Calculated properties

formula; space group; case; theory; remark; result
clean β-Si3N4(0001) surface; -; "F atom (in F4Mo; bonded to Mo; F-Mo 1.82 Å) of reacted MoF6 (split into F3Mo (on N) and 3 × F (on Si)), adsorption density 0.67 nm⁻²"; r2SCAN+rVV10; "the surface is metastable, as it has a lower form; other products may be lower"; vertical distance above the highest heavy atom of the adsorbate-free surface 3.7 Å
a free-standing (101) film of 6 cation layers cut from anatase (I41/amd) TiO2; -; 2×1 cell, bare, doped with 2 Gd for Ti and 1 O vacancy per 39 Å² cell, dopants in the second cation layer; r2SCAN on r2SCAN+rVV10 geometries; not checked against measurements; "solution energy (taking up bixbyite Gd2O3 and giving off rutile TiO2) 0.736 eV per Gd; vacuum-level offset of the doped film minus that of the undoped film (dopant-side face relative to the opposite face) -0.49 eV"
silyl-transfer reaction RuF5 + SiHCl3 → Ru(SiCl3)F4 + HF in the gas phase; -; -; ωB97M-V//ωB97X-D3(BJ); -; "Eckart-barrier tunneling enhancement factor at the highest saddle point at 100 °C 4.2; Eckart-barrier tunneling enhancement factor at the highest saddle point at 200 °C 2.2; Eckart-barrier tunneling enhancement factor at the highest saddle point at 300 °C 1.7; Eckart-barrier tunneling enhancement factor at the highest saddle point at 400 °C 1.5"
cubic NbC (niobium carbide); Fm-3m, No. 225; Au_i; r2SCAN; "not checked against measurements; it pushes an atom of C off its site"; dissolution energy of Au, referenced to bulk Au 8.62 eV